Calculated properties

amorphous Si3N4, surface groups: 4.3 NH2/nm² + 4.3 NH/nm², reaction N-H* + SiHCl3 → N-SiHCl2* + HCl, 1.16 nm² of surface per supercell by r²SCAN+rVV10 (remark: this method missed its lab check on barriers; includes a surface proton's move; its edge-sharing tetrahedra may be unusually reactive; one patch of a glass that a learned potential made; the slab has a lower form) → activation energy from the adsorbed state 0.54 eV
hydroxylated m-HfO2(001) with 7.6 bridging OH groups per nm², reaction O-H* + HfCl4 → O-HfCl3* + HCl (first ligand exchange), slab model with a 1.06 nm² lateral cell by rev-vdW-DF2//r²SCAN+rVV10 (remark: r2SCAN+rVV10 missed its lab check on barriers; a higher saddle may lie on the way; a lower path may exist; the saddle covers only a later part of the step) → activation barrier relative to the adsorbed state 1.36 eV, ETS relative to separated reactants -0.98 eV, reverse barrier from the adsorbed products 0.64 eV
α-Al2O3(0001) slab with a fluorinated surface holding 15.3 F per nm², ligand transfer F* + BBr3 → Br* + BFBr2, which hands Br to a top Al atom (originally bonded to 3 O and 3 F), periodic surface cell, 1.37 nm² in area by r²SCAN+rVV10 (remark: this method missed its lab check on barriers; a surface atom is also pulled from its site) → activation barrier relative to the adsorbed state 2.74 eV, transition state energy with respect to the separated reactants 2.41 eV, reverse barrier from the adsorbed products 0.70 eV, overall barrier including desorption (largest rise from any state to a later one) 2.74 eV
clean silicon (001) 2×1 surface under an equibiaxial in-plane strain of +1.5%, reaction SiH2Cl2(g) → SiHCl2* + H* (dissociative adsorption) at the two atoms of one dimer (bare Si and bare Si), slab model with a 2.44 nm² lateral cell by HSE06-D3(BJ)//r²SCAN+rVV10 (remark: r2SCAN+rVV10 missed its lab check on barriers) → activation barrier relative to the adsorbed state 0.12 eV, ETS relative to separated reactants -0.40 eV, Ea,rev 2.12 eV, effective energy barrier (largest climb from any state to any later state on the path) 0.12 eV
Si0.5Ge0.5(100)-(2×1), with one Cl on each dimer atom, etch step (*Ge)2(*SiCl)GeCl + H(g) → (*Ge)(*SiCl)GeHCl + *Ge• (H• breaking the Ge-Ge back bond), at a site with one Ge that starts bonded to Cl at 2.16, Ge at 2.44, Ge at 2.45 and Si at 2.47 Å, whose 2.45 Å bond breaks, 1.22 nm² cell by r²SCAN+rVV10 (remark: this method missed its lab check on barriers; no saddle was found; one random arrangement of the alloy; semilocal DFT tends to lower or remove radicals' barriers) → barrier height above the first point on the reaction path 0.00 eV
otherwise H-covered Al0.25Ga0.75N(0001), reaction NH2* + H* → NH3(g) (recombinative desorption) at two neighbouring top atoms (Ga-NH2 and Ga-H), H on three top atoms in four, 1.04 nm² cell by ωB97M-V//r²SCAN+rVV10 (remark: r2SCAN+rVV10 missed its lab check on barriers; one random arrangement of the alloy; the surface rearranged as it relaxed) → reaction barrier 1.88 eV, reverse barrier from the adsorbed products 0.71 eV, overall energy barrier including desorption (largest rise from any state to a later one) 3.15 eV
bare InP(110), reaction PH2C(CH3)3(g) → PHC(CH3)3* + H* (dissociative adsorption; PHC(CH3)3 goes to the In atom and H to the P atom) at two top atoms that surface each other across a trough (bare In and bare P), simulation box cross-sectional area: 1.47 nm2 by rev-vdW-DF2//r²SCAN+rVV10 (remark: r2SCAN+rVV10 missed its lab check on barriers) → energy barrier relative to the adsorbed reactants 0.61 eV, TS energy relative to isolated reactants -0.43 eV, Ea,rev 0.12 eV
pristine Mo(110), reaction IiPr → C9H15N2* + H* (by C-H scission; IiPr = 1,3-diisopropylimidazol-2-ylidene), 1.12 nm² of surface per supercell by r²SCAN+rVV10 (remark: this method missed its lab check on barriers) → activation energy from the adsorbed state 0.76 eV, ETS relative to the separated reactants -3.10 eV
TiN (100), bare, reaction OctSH → C8H17S* + H* (by S-H scission, on the surface's metal atoms; OctSH = 1-octanethiol), 1.78 nm² of surface per supercell by r²SCAN+rVV10 (remark: this method missed its lab check on barriers; a structure isn't fully relaxed; crowded by its periodic images) → activation energy from the adsorbed state 0.63 eV, ETS relative to the separated reactants -0.88 eV
hydroxylated monoclinic ZrO2(-111) with 4.5 bridging OH nm⁻², reaction O-H* + Hf(MeCp)2Me(OMe) → O-Hf(MeCp)2(OMe)* + CH4 (Hf(MeCp)2Me(OMe) = methoxo(methyl)bis(methylcyclopentadienyl)hafnium), 1.33 nm² of surface per supercell by r²SCAN+rVV10 (remark: this method missed its lab check on barriers; includes a rearrangement of the surface; other bonds change too) → activation energy from the adsorbed state 0.69 eV
clean Ge-terminated Si(001)-(2×1), reaction Bi (second layer) + Ge (top layer) → Bi (top layer) + Ge (second layer) (direct exchange between the top two layers; the two bonded atoms swap places directly, with no adatom or vacancy to help), slab model with a 2.36 nm² lateral cell by HSE06-D3(BJ)//r²SCAN+rVV10 (remark: not checked against measurements; its electronic state is in doubt) → reaction barrier 0.83 eV, Ea,rev 1.91 eV
clean TiSi2(001) with the C54 structure, reaction C4H10O3P* → C4H10O2P* + O* at a full inhibitor layer of butylphosphonic acid (bound by BuPO3H2 → PC4H10O3* + H*; 3.8 per nm²), 1.57 nm² of surface per supercell by rev-vdW-DF2//r²SCAN+rVV10 (remark: r2SCAN+rVV10 missed its lab check on layers' densities and losses; a higher saddle may lie on the way; the slab has a lower form) → activation energy barrier 1.50 eV
α-cristobalite SiO2(101) with 4.9 single silanols per nm², reaction O-SiHCl2* + NH3 → O-SiHCl(NH2)* + HCl (co-reactant's ligand exchange; following O-H* + SiHCl3 → O-SiHCl2* + HCl; the grafted Si is bonded to one O of the surface), 1.63 nm² cell by ωB97M-V//r²SCAN+rVV10 with a CCSD(T) cluster correction (remark: r2SCAN+rVV10 missed its lab check on barriers) → activation barrier relative to the adsorbed state 0.51 eV, ETS relative to separated reactants -0.11 eV, reverse barrier (from the adsorbed state) 0.27 eV, overall energy barrier including desorption (largest rise from any state to a later one) 0.79 eV
otherwise H-covered 4H-SiC(000-1), reaction C2H2(g) → C2H2* (addition to dangling bonds; one C atom bonds to the bare site) at a bare C atom, next to an H-covered C atom, in-plane cell area 0.98 nm² by r²SCAN+rVV10 (remark: this method missed its lab check on barriers) → activation barrier relative to the adsorbed state 0.19 eV, ETS relative to separated reactants -0.04 eV, Ea,rev 1.34 eV
Co native oxide surface model: wurtzite CoO(0001), 5.7 OH/nm², all bridging, reaction H2 → H* + H*, 1.40 nm² of surface per supercell by rev-vdW-DF2//r²SCAN+rVV10 (remark: r2SCAN+rVV10 missed its lab check on barriers; this method nearly closes the oxide's gap) → activation energy from the adsorbed state 0.32 eV, ETS relative to the separated reactants 0.27 eV
bare Si0.75Ge0.25(001)-2×1 surface, epitaxially strained to silicon (−1.0%), reaction PH3(g) → PH2* + H* (dissociative adsorption; PH2 goes to the Si atom and H to the Ge atom) at the two atoms of one dimer (bare Si and bare Ge), slab model with a 2.36 nm² lateral cell by HSE06-D3(BJ)//r²SCAN+rVV10 (remark: r2SCAN+rVV10 missed its lab check on barriers; one random arrangement of the alloy) → activation barrier relative to the adsorbed state 1.00 eV, ETS relative to separated reactants -0.41 eV, Ea,rev 1.53 eV
clean germanium (001) surface with a 2×1 reconstruction, reaction Ge2H6(g) → Ge2H5* + H* (dissociative adsorption) at the two atoms of one dimer (bare Ge and bare Ge), slab model with a 2.56 nm² lateral cell by RPBE//r²SCAN+rVV10 (remark: r2SCAN+rVV10 missed its lab check on barriers) → activation barrier relative to the adsorbed state 0.57 eV, ETS relative to separated reactants 0.76 eV, Ea,rev 1.65 eV, effective energy barrier (largest climb from any state to any later state on the path) 0.76 eV
fluorinated wurtzite ZnO(10-10), with 11.9 F per nm², ligand transfer F* + SiHCl(CH3)2 → Cl* + SiHF(CH3)2, which hands Cl to a top Zn atom (originally bonded to 4 F and 1 O), 1.34 nm² cell by ωB97M-V//r²SCAN+rVV10 (remark: r2SCAN+rVV10 missed its lab check on barriers; a lower path may exist; the surface is metastable, as it has a lower form) → activation barrier relative to the adsorbed state 0.53 eV, transition state energy with respect to the separated reactants -0.08 eV, reverse barrier from the adsorbed products 0.97 eV, overall barrier including desorption (largest rise from any state to a later one) 0.53 eV
amorphous MoO3, OH coverage 4.1 nm⁻² (native MoOx model), reaction O-H* + HfCpCl3 → O-HfCl3* + CpH (HfCpCl3 = trichloro(cyclopentadienyl)hafnium), 1.46 nm² of surface per supercell by r²SCAN+rVV10 (remark: this method missed its lab check on barriers; one patch of a glass that a learned potential made) → activation energy from the adsorbed state 1.49 eV, ETS relative to the separated reactants 0.36 eV
pristine W(110), reaction HfCp(NMe2)3 → Hf(C5H5)(NMe2)2* + NMe2* (HfCp(NMe2)3 = (cyclopentadienyl)tris(dimethylamido)hafnium), 1.13 nm² of surface per supercell by RPBE//r²SCAN+rVV10 (remark: r2SCAN+rVV10 missed its lab check on barriers; crowded by its periodic images; the adsorbed molecule has a nearly broken bond) → activation energy from the adsorbed state 1.16 eV
clean As-terminated Si(001)-(2×1), reaction N (adatom) + As (top layer) → N (top layer) + As (adatom) (an adatom's exchange into the top layer), slab model with a 2.36 nm² lateral cell by RPBE//r²SCAN+rVV10 (remark: not checked against measurements) → reaction barrier starting from an intermediate, E_act 0.49 eV, Ea,rev 1.40 eV
H-covered GaN(0001)-2×2 with N adatoms, reaction H(g) + H* → H2(g) (abstraction by a radical) at a surface N adatom, 1.05 nm² cell by HSE06-D3(BJ)//r²SCAN+rVV10 (remark: r2SCAN+rVV10 missed its lab check on barriers) → activation barrier relative to the adsorbed state 0.48 eV, ETS relative to separated reactants 0.48 eV, reverse barrier from the adsorbed products 0.12 eV, overall energy barrier including desorption (largest rise from any state to a later one) 0.48 eV